With HSE, we obtain for UO2(O2)·4H2O in No. 15 an electronic permittivity of 2.63, a refractive index of 1.62, a birefringence of 0.158, a reflectance below the gap of 0.056 and an electronic polarisability of 13.4 Å³ per formula unit. In experiments on it, the refractive index is 1.537 (studtite, at 589 nm, least principal value).
Calculations on Ag2 Bi2 S3 Se1 in No. 44 with r²SCAN (remark: has imaginary modes) yield an electronic permittivity of 27.4, a refractive index of 5.24, a birefringence of 2.209, a reflectance below the gap of 0.462, an electronic polarisability of 39.9 Å³ per formula unit and a highest polar longitudinal frequency of 229 cm-1.